With LAK on r2SCAN geometries, we obtain for an In atom (bonded to 5 O at 2.10 to 2.14 Å) in amorphous oxide with a metal composition of In:Ga:Zn = 5:1:3 (quenched sample no. 3, free of defects) (remark: such values missed their lab check, which had only other elements; a learned potential made the glass) a C_Q (e²qQ/h) of ¹¹⁵In of 169 MHz.

With transition-state theory on optB88-vdW//r2SCAN+rVV10, we obtain for the reaction [C6H17N2Si]* + Ru(C6H6)(chd) → [C6H17N2Si]Ru(C6H6)* + chd (Ru(C6H6)(chd) = (benzene)(1,3-cyclohexadiene)ruthenium) at a full inhibitor layer of bis(dimethylamino)dimethylsilane (bound by SiMe2(NMe2)2 → SiC6H17N2* + ½ H2; 1.9 per nm²) on clean Ru(0001) surface (1.57 nm² supercell, gas pressure 10 Pa) (remark: not checked against measurements; from a constrained structure, not a true saddle; the true top may be higher; with estimated vibrations) a log₁₀ of the net reaction rate per surface site (s⁻¹) at 150 °C, side reactions ignored of -23.8, a log₁₀ of the net reaction rate per surface site (s⁻¹) at 250 °C, side reactions ignored of -19.3 and a log₁₀ of the net reaction rate per surface site (s⁻¹) at 350 °C, side reactions ignored of -16.3.

With r2SCAN+rVV10//rev-vdW-DF2, we obtain for Al(CH3CH(CH2)CH3)Br2* on Al-terminated γ-TiAl(110) (remark: the same calculation in rev-vdW-DF2 missed its lab check; the slab's lower magnetic state isn't used) an energy of adsorption (negative = exothermic) of -2.06 eV and a formation energy relative to Al(s), HBr(g), CH4(g) and H2(g) of -1.43 eV.

With DFT-PBEsol, we obtain for the 180° domain wall on the (11-20) plane in wurtzite AlP ((11-20) armchair IDB, ε_xx = ε_yy = -3% with z ∥ c) (remark: not checked against measurements) an E_DW of 283.3 mJ/m², a domain-wall motion barrier per unit wall area of 273.5 mJ/m² and a difference in polarization between the domains on either side of the wall of 197.8 μC/cm2.

Calculations on one Kr atom in B/P co-doped amorphous silica (3 B and 2 P per 14 Si, Si28B6P4O75 supercell) with PBE0-D3(BJ) on r2SCAN+rVV10 geometries (remark: not checked against measurements; the glass is a bond-switching model; in some cells counted from a lower form of the glass) yield a 5-cell median of the bottleneck energy on the easiest permeation path through the glass, relative to the permeant in vacuum of 1.63 eV and a median E_a for diffusion (highest transition state on the easiest route through the glass vs. the most stable site, n = 5 cells) of 1.75 eV.

Calculations on an H that isn't a hydroxyl's at interstitial H (charge 0; with a neutral H atom or a hole on O) in amorphous oxide with a metal composition of In:Ga:Zn = 1:3:2 with HSE06 on r2SCAN geometries (remark: a learned potential made the glass; such forms are almost never the stable ones; most sites ionize in HSE06) yield a ¹H isotropic hyperfine coupling a_iso averaged over 9 sites of 970 MHz, a lowest ¹H Fermi contact hyperfine coupling among 9 sites of 367 MHz, a highest isotropic hyperfine constant a_iso of ¹H across 9 sites of 1254 MHz and a site-to-site variation in the isotropic ¹H hyperfine coupling (1σ, 9 sites) of 261 MHz.

With DFT (r2SCAN), we obtain for an O atom (bonded to 1 In, 1 Ga and 2 Zn; 2.94 Å from the defect) at interstitial H (charge +1; as a hydroxyl; nearest metals Zn at 2.5 Å, Zn at 2.5 Å, In at 2.8 Å, Zn at 3.4 Å and In at 3.5 Å) in a-InGaZnO4 at a low density of 5.53 g/cm³ (remark: not checked against measurements; a learned potential made the glass; without the cell's charged background, about 0.2 eV higher per unit of positive charge; with the core hole its sign may differ) an initial-state chemical shift of the O 1s binding energy from its mean in the defect-free film of -0.08 eV and a ΔE_B(O 1s, initial state) with respect to the same site in the defect-free cell of 0.16 eV.

With DFT (r2SCAN), we obtain for an In atom (with a share of the trapped electrons; neighbours O at 2.13, 2.16, 2.22 and 2.26 Å; nearest metal In at 2.80 Å; 2.09 Å from the defect) at an O vacancy holding one H (charge -1; as H on metal; the missing O was bonded to 2 In and 2 Ga; nearest metals Ga at 2.0 Å, In at 2.1 Å, In at 2.2 Å, Ga at 2.2 Å and In at 3.5 Å) in amorphous oxide with a metal composition of In:Ga:Zn = 3:2:1 (remark: not checked against measurements; a learned potential made the glass; metals trap two of the electrons, and in HSE06 such forms are almost never as stable as charge +1; without the cell's charged background, about 0.2 eV higher per unit of positive charge; with the core hole its sign may differ) an initial-state chemical shift of the In 1s binding energy from its mean in the defect-free film of 0.10 eV and a ΔE_B(In 1s, initial state) with respect to the same site in the defect-free cell of 0.13 eV.

Calculations on a tungsten dopant on a tin site (W_{Sn}) in tetragonal rutile stannic oxide (most favourable atomic arrangement for each defect charge) with hybrid DFT (HSE06) (remark: the supercell may bias an open shell's anisotropy; not checked against measurements) yield a dE_f/dε_∥ ((001) biaxial strain, tension positive, charge state +1, E_F = E_VBM) of 94 meV/% and a formation energy change per unit tensile strain under [100] uniaxial stress, q = +1, E_F at the valence band maximum of 20 meV/%.

Calculations on an oxygen–nitrogen defect pair (O_{i}–N_{Si}) in elemental silicon (Si) (charge 0, spin 1/2, about C1 symmetry, nucleus: O with 2 Si at 1.62 to 1.64 Å, part of the defect, 3.65 Å from the atom with the most spin) with r2SCAN on HSE06 geometries yield an eQV_zz/h at the ¹⁷O nucleus of -4.86 MHz and an integrated spin magnetization in the atom's Voronoi volume of 0.008 electrons.

Calculations on Pt3Ga7 in Im-3m (r2SCAN structure) with LAK yield an average Fermi velocity of 8.82 ×10⁵ m/s.

With r2SCAN+rVV10, we obtain for the reaction O-H* + Ga(NMe2)3 → O-Ga(NMe2)2* + HNMe2 (first ligand exchange) on OH-covered wurtzite ZnO(0001) with 5.6 bridging OH groups per nm² (1.08 nm² supercell) (remark: not checked against measurements; the polar slab has an unscreened field) a ΔE_ads before reaction (negative if bound) of -2.66 eV, an overall reaction energy, from separated reactants to separated products of -2.23 eV, a reaction energy ΔE, separated reactants → separated products, at the most favorable site found of -2.31 eV, an E(adsorbed products) − E(separated reactants), before desorption of -3.09 eV and a desorption energy of the gas-phase product of 0.87 eV.

With r2SCAN+rVV10, we obtain for a free-standing (110) film of 8 cation layers cut from monoclinic (P21/c) HfO2 (with 1 × (3 O replaced by 2 N) on each face per 38 Å² cell) (remark: not checked against measurements) an average bond length d_avg in cation layer 1 from the surface (mean of both sides of the slab) of 2.062 Å, an average bond length d_avg in cation layer 2 from the surface (mean of both sides of the slab) of 2.138 Å, an average bond length d_avg in cation layer 3 from the surface (mean of both sides of the slab) of 2.131 Å and an average bond length d_avg in cation layer 4 from the surface (mean of both sides of the slab) of 2.123 Å.

Calculations on cleavage through a sheet of Al on Cu sites in the (111) plane of Cu in Fm-3m (4.52 Al per nm² or 1 per 4 primitive cells of the plane, neutral cell, cut between atomic planes 2.06 Å apart, with Al in the crystal before cleaving) with DFT (r2SCAN) yield a partial charge on aluminum from Bader analysis of 1.67 e, a closest Al-Cu contact of 2.527 Å and a dilation normal to the plane of the sheet of 0.09 Å.

Calculations on the gas-phase ion-pair formation e⁻ + Al(iPr)Cl2 → AlCl2⁻ + iPr⁺ + e⁻ with r2SCAN-D4//ωB97X-D3(BJ) (remark: not checked against measurements) yield a 0 K thermochemical limit for the reaction of 8.12 eV.

With ωB97M-V/C-PCM//B3LYP-D4, we obtain for the Si–O bond-breaking reaction of the SiO2 model cluster Si(OSiH3)3-OH with HO2⁻ (O–O bond retained) in water (associative pathway, 3 additional explicit waters, etchant concentration 1 mol/L) (remark: this method missed its lab check; the change with temperature is unreliable) a log10 of the Eyring rate constant per bond (s⁻¹) at 80 °C and 1 M etchant of 2.0.